Simulation summary

When a neutral Te-on-Se antisite (next to 3 Sb) in a sheet of BiSbTe2Se (20-atom cell) is calculated with PBE0@PBE, the theoretical widest gap near the Fermi level is 1.682 eV and the theoretical gap between filled and empty levels is 1.682 eV.